An O atom (bonded to 3 Ga at 1.85 to 1.99 Å) in a-InGaZnO$_{4}$ (quenched structure 2, no defects) was studied in r2SCAN with semicore states (remark: such values missed their lab check; a learned potential made the glass), where its C_Q(¹⁷O) equals -2.89 MHz.